Calculated properties

rev-vdW-DF2 run on α-cristobalite SiO2(101) with 4.9 single silanols per nm², band of the Si-O stretch of OH bonded to Si (2 modes per cell) at the reacting site after the step Hf-O-H* + SiH(NMe2)3 → Hf-O-SiH(NMe2)2* + HNMe2 (earlier: HfCl4 binds at O-H and loses Cl as HCl, then H2O replaces the grafted group's Cl with OH, releasing HCl (three times)), 1.6 nm² cell (remark: not checked against measurements; the product may have lower forms) finished: absolute IR intensity A per cell (E-field perpendicular to the surface) = 57 km/mol